At the a collision-limit estimate on CCSD(T)//PBE0-D3(BJ) level, the gas-phase reaction SnCl2(NMe3) → SnCl2 + NMe3 (remark: not checked against measurements) shows an upper bound on log10(k∞/s⁻¹) at 200 °C of 5.7, an upper bound on log10(k∞/s⁻¹) at 300 °C of 7.9 and an upper bound on log10(k∞/s⁻¹) at 400 °C of 9.4. At the RPBE-D3//r²SCAN+rVV10 level, CoCp(CO)2 adsorbed on Si(100)-(2×1), with one F on each dimer atom (coverage 0.85 per nm², intact) (remark: not checked against measurements; at best metastable, as a reacted form is lower in r2SCAN+rVV10) shows an adsorption energy E_ads (negative = exothermic) of -0.43 eV. At the DFT-r2SCAN level, o-ZrO2 (Pca2₁, polar) ((111) film, ε_xx = ε_yy = -2%) (remark: not checked against measurements) shows a ⟨ε^S⟩, static relative permittivity of 24.5, a κ along the surface normal of the film (static, fixed strain) of 25.9, a mean optical dielectric constant of 5.05, an ε_11^S (static, a = long axis) of 20.8, a static dielectric tensor component ε_22 at constant strain of 25.9 and a static dielectric tensor component ε_33 at fixed strain, with 3 along the polar axis c of 26.8. At the DFT-r2SCAN level, ZrRuSi in P-62m, #189 (r2SCAN-relaxed structure) shows an a-axis ρ₀λ figure of merit in the constant-mean-free-path approximation of 41.3 ×10⁻¹⁶ Ω m², a (ρ₀λ)_c, constant mean free path of 6.71 ×10⁻¹⁶ Ω m² and a ρλ (constant λ, from direction-averaged σ) of 15.2 ×10⁻¹⁶ Ω m². According to rev-vdW-DF2, adsorbed TiH(NH)F on N/Ti-terminated TiN(100) (remark: this method missed its lab check) has an E_f (vs. Ti(s), HF(g), NH3(g), H2(g)) of -3.15 eV. According to DFT-HSE06, polar orthorhombic (Pca21) Hf0.5Zr0.5O2 with La on 3.12% of the cation sites and F on 1.56% of the anion sites (stress-free, one quasi-random Zr16Hf15LaO63F cell) (remark: not checked against measurements) has a lattice parameter a of 5.275 angstrom, a lattice constant b of 5.068 angstrom and a c-axis lattice constant of 5.097 angstrom. At the r²SCAN+rVV10 level, C2H2 adsorbed on bare Mo(110) (coverage 0.89 per nm², intact) shows a d_min(C_ads-Mo_surf) of 2.15 angstrom, a largest adsorption-induced change in C-C bond length of 0.225 angstrom and a largest change in carbon-hydrogen bond length on adsorption of 0.034 angstrom. According to transition-state theory on r²SCAN+rVV10, a single Al adatom at a close-packed step on the Cu(100) surface (remark: this method missed its lab check on barriers) has a hop frequency per pathway along the bottom of the step at 25 °C of 5.3e+06 s⁻¹, a hop frequency per pathway along the bottom of the step at 100 °C of 8.5e+07 s⁻¹, a hop frequency per pathway along the bottom of the step at 250 °C of 2e+09 s⁻¹ and a hop frequency per pathway along the bottom of the step at 400 °C of 1.2e+10 s⁻¹. According to ωB97M-V//ωB97X-D3(BJ), the gas-phase ion-pair formation e⁻ + HfF4(PMe3) → HfF3(PMe3)⁺ + F⁻ + e⁻ (remark: not checked against measurements) has a thermochemical reaction threshold ΔE(0 K) of 8.93 eV. According to r²SCAN+rVV10, a free-standing (011) film of 8 cation layers cut from polar orthorhombic (Pca21) Hf0.5Zr0.5O2 (polar axis c, Hf and Zr in alternate planes, at +1.5% biaxial strain, with 1 × (OH⁻ added on the positive face and H⁺ added on the negative face) per 39 Å² cell) (remark: not checked against measurements) has an average bond length of 2-fold coordinated O at the positive polar surface of 1.99 angstrom, a mean Bader charge of 2-coordinate oxygen at the positively polarised face of -1.26 e, an average bond length of 3-fold coordinated O at the positive polar surface of 2.12 angstrom, a mean Bader charge of 3-coordinate oxygen at the positively polarised face of -1.30 e, an average cation–OH bond length for 1-fold coordinated OH on the positive polar surface of 1.94 angstrom and an average net Bader charge of 1-fold cation-coordinated OH at the positive polar surface of -0.63 e. According to r²SCAN+rVV10, polar orthorhombic (Pca21) HfO2 with Fe on 18.8% of the cation sites and compensating vacancies on 4.69% of the O sites (stress-free, one quasi-random Hf26Fe6O61 cell) has a cell volume per cation of 32.58 Å3, a mean polar displacement of the anions from their fluorite sites of 0.227 angstrom and an overall spin moment of the cell obtained from a parallel-spin initial guess of 30 Bohr magnetons. According to optB88-vdW//rev-vdW-DF2, CH3NH2 adsorbed on Si-terminated ZrSi2(021) (axes c < a < b) (remark: the same calculation in rev-vdW-DF2 missed its lab check) has an E_ads (negative if bound) of -1.10 eV and a formation energy w.r.t. CH4(g) + NH3(g) + H2(g) of -0.07 eV. According to DFT-r2SCAN, an O atom (bonded to 2 In and 1 Ga; to 3 In and 1 Ga without the defect; 3.72 Å from the defect) at interstitial H (charge +1; as a hydroxyl; nearest metals In at 2.3 Å, Ga at 2.6 Å, In at 2.6 Å, In at 2.7 Å and Ga at 2.9 Å) in amorphous 2:2:1 indium-gallium-zinc oxide (remark: such values missed their lab check; a learned potential made the glass) has an electric quadrupole coupling constant C_Q of the O-17 nucleus of 5.14 MHz and an asymmetry η_Q of the quadrupole coupling tensor of 0.26. According to harmonic transition-state theory on rev-vdW-DF2, the reaction SiHBr3* → SiHBr2* + Br* on Si-terminated C49-TiSi2(021) (axes a < c < b) (remark: this method missed its lab check on barriers; the saddle is mainly another motion than the bond's breaking; further bonds break past the saddle) has a log10 k_f(200 °C) in s⁻¹ of 11.2, a log10 k_f(300 °C) in s⁻¹ of 11.4, a log10 k_f(400 °C) in s⁻¹ of 11.5, a base-10 logarithm of the per-site reverse rate constant in s⁻¹ at 300 °C and unit coverages of -1.0 and a log10 of the reaction probability per gas-surface collision at 300 °C of -2.1. According to CCSD(T)//ωB97X-D3(BJ), gas-phase F⁺ formation via e⁻ + CF3CF=CHF → F⁺ + CF3CFCH + 2e⁻ (parent molecule: (Z)-1,2,3,3,3-pentafluoropropene) has a thermochemical reaction threshold ΔE(0 K) of 22.52 eV. According to LC-ωPBE-D3(BJ)/SMD//B3LYP-D4, the aqueous SiF3-F + NH3 reaction (Si-F cleavage) (explicit solvation by 3 further H2O, 1 mol dm⁻³ etchant, by an associative mechanism) (remark: this method missed its lab check) has a Gibbs energy of the fourth transition state relative to the separated reactants (Si-F breaks and 3 H transfers, 25 °C) of 5.5 kJ/mol and a relative free energy of the product complex (PC) at 25 °C, with the sum of the isolated reactants set to zero of -17.7 kJ mol⁻¹. At the DFT-r2SCAN level, an In atom (bonded to 6 O; 4.00 Å from the defect) at interstitial H (charge -1; as a hydroxyl; nearest metals Ga at 2.4 Å, In at 2.5 Å, Zn at 2.6 Å, In at 2.7 Å and Zn at 2.7 Å) in a-InGaZnO4 cooled at a rate of 270 × 10¹² K/s (remark: such values missed their lab check, which had only other elements; a learned potential made the glass; it may ionize in a larger cell; metals trap two of the electrons, and in HSE06 such forms are almost never as stable as charge +1; includes a lasting rearrangement of the glass) shows a QCC C_Q for In-115 of 125 MHz and an asymmetry η_Q of the quadrupole coupling tensor of 0.84. At the rev-vdW-DF2 on r²SCAN+rVV10 geometries level, the reaction Si-N + HF → Si-F + H-N of one molecule with one Si-N bond in non-crystalline SiCN hydrogenated to 21 at.% H (cell formula Si46N32C26H28) (site-averaged over 2 representative bonds) (remark: the same calculation in r2SCAN+rVV10 missed its lab check on reaction energies; the glass is a bond-switching model; this glass's gap and easiest reactions may be those of defects; many such bonds gave no path; at some sites the attacked bond doesn't fully break) shows an overall reaction energy from the free gas molecule and guest-free glass to the product (negative if downhill) of 0.34 eV. According to ωB97X-D3(BJ), gaseous PClBr2 (name: dibromochlorophosphine) has a harmonic wavenumber of normal mode 1 of 6 in order of increasing frequency of 126 cm⁻¹, a harmonic wavenumber of normal mode 2 of 6 in order of increasing frequency of 153 cm⁻¹, a harmonic wavenumber of normal mode 3 of 6 in order of increasing frequency of 206 cm⁻¹, a harmonic wavenumber of normal mode 4 of 6 in order of increasing frequency of 426 cm⁻¹, a harmonic wavenumber of normal mode 5 of 6 in order of increasing frequency of 431 cm⁻¹ and a harmonic wavenumber of normal mode 6 of 6 in order of increasing frequency of 529 cm⁻¹. At the PBE0-D3(BJ) on r²SCAN+rVV10 geometries level, the reaction Si-O + NH3 → Si-NH2 + H-O of one molecule with one Si-O bond in Si2N2O in the amorphous state (single site chosen for a low-energy transition state: bond length 1.63 Å, Si under attack with 3 O and 1 N neighbors, departing O with 2 Si neighbors and a bond angle of 120°) (remark: the same calculation in r2SCAN+rVV10 missed its lab check on reaction energies; a learned potential made the glass; the attacked bond doesn't fully break) shows an overall reaction energy from the free gas molecule and guest-free glass to the product (negative if downhill) of -0.40 eV. At the LC-ωPBE-D3(BJ)/SMD//B3LYP-D4 with no outer waters level, the aqueous-phase transformation of octahedral [SnCl5(H2O)]⁻ (S = 0) into trigonal bipyramidal [SnCl5]⁻ (S = 0) (equation balanced using liquid H2O) (remark: not checked against measurements) shows a ΔG° at 25 °C of 16.2 kJ mol⁻¹. According to scalar-relativistic r²SCAN, an isolated pair of neutral As and Xe atoms (lowest electronic state found, spin-unrestricted) has a mean-square total spin ⟨S²⟩ at a distance of 0.3 Å of 3.76, a mean-square total spin ⟨S²⟩ at a distance of 0.35 Å of 0.75, a mean-square total spin ⟨S²⟩ at a distance of 0.4 Å of 3.75, a mean-square total spin ⟨S²⟩ at a distance of 0.45 Å of 3.75, a mean-square total spin ⟨S²⟩ at a distance of 0.5 Å of 1.75 and a mean-square total spin ⟨S²⟩ at a distance of 0.6 Å of 8.75. At the RPBE on rescaled r²SCAN geometries level, a freestanding NW (wire axis ∥ [100], D = 0.58 nm) of rhodium aluminide in Pm-3m, #221 (longitudinal transport at 300 K, one 6-atom Al3Rh3 unit per period) (remark: not checked against measurements) shows a conductance in the ballistic limit of 3.19 G₀, an area-normalized ballistic conductance of 0.906 ×10¹⁵ S/m², a conductance per unit cross section relative to bulk in the ballistic limit of 1.89 and a conductivity relative to bulk at the same constant relaxation time of 1.32. According to r²SCAN + Landauer transport, the fcc Cu(111)/bcc Mo(110)/fcc Cu(111) sandwich with 4 atomic layers of Mo (layers named in order from the bottom, domain matching 10:8:10 in surface cells, strain within 1.1%, close-packed rows offset in azimuth by 6° then 6° relative to the preceding layer, two leads crystallographically aligned) (remark: this method missed its lab check on sharp joins of pure metals; an idealized interface) has a resistance–area product (RA) of 1.44 fΩ m², a mean electron reflectivity of 61.6 % and a ballistic Landauer conductance per unit area of 0.4267 ×10¹⁵ S/m². At the transition-state theory on CCSD(T)//PBE0-D3(BJ) level, the gas-phase reaction GeF4 + H2S → GeF3(SH) + HF (remark: not checked against measurements; the barrier from the reactants' complex may be much higher) shows a log10 of the pseudo-first-order rate constant in s⁻¹ at 100 Pa of co-reactant and 200 °C of -7.9, a log10 of the pseudo-first-order rate constant in s⁻¹ at 100 Pa of co-reactant and 300 °C of -5.9 and a log10 of the pseudo-first-order rate constant in s⁻¹ at 100 Pa of co-reactant and 400 °C of -4.6. According to r²SCAN-D4//ωB97X-D3(BJ), the gas-phase dissociative electron attachment e⁻ + ZnH(OiPr) → ZnH + OiPr⁻ (remark: not checked against measurements) has a thermochemical reaction threshold ΔE(0 K) of 1.95 eV. At the RPBE//rev-vdW-DF2 level, CH3O adsorbed on Al-terminated γ-TiAl(110) (remark: the same calculation in rev-vdW-DF2 missed its lab check) shows a formation energy w.r.t. CH4(g) + H2O(g) + H2(g) of 0.47 eV. At the scalar-relativistic r²SCAN level, an isolated system of one neutral rubidium atom and one neutral yttrium atom (stationary Y atom bombarded by Rb at the stated lab energy, classical treatment, repulsive wall only, lowest state found) (remark: not checked against measurements) shows a −(1/N)(dE/dx)_n at E = 196 eV of 511 eV Å², a −(1/N)(dE/dx)_n at E = 588 eV of 915 eV Å², a −(1/N)(dE/dx)_n at E = 1961 eV of 1560 eV Å² and a −(1/N)(dE/dx)_n at E = 5884 eV of 2440 eV Å². According to r²SCAN+rVV10, the ligand transfer F* + BCl3 → Cl* + BFCl2, which hands Cl to a top Sn atom (originally bonded to 6 F) on (001) facet of SnF4 (1.65 nm² slab cell) has a new chlorine–tin bond length in the product of 2.27 angstrom. At the PBE0-D3(BJ)//ωB97X-D3(BJ) level, the gas-phase dissociation InH(OMe) → InH + OCH3 (remark: not checked against measurements) shows an energy required to break the bond at T = 0 K of 1.73 eV. At the r²SCAN on r²SCAN+rVV10 geometries level, intact adsorbed H2O2 on bare, unpassivated (0001) surface of the α polymorph of Al2O3 (coverage = 0.73/nm2) shows a change in vacuum level on adsorption (after minus before) of 0.09 eV. According to HSE06 on r²SCAN geometries, an O atom (bonded to 3 In and 1 Zn at 2.07 to 2.24 Å) in amorphous In-Ga-Zn oxide (In:Ga:Zn = 5:1:3) (defect-free, quenched sample 3) (remark: such values missed their lab check; a learned potential made the glass) has an electric quadrupole coupling constant C_Q of the O-17 nucleus of -1.12 MHz.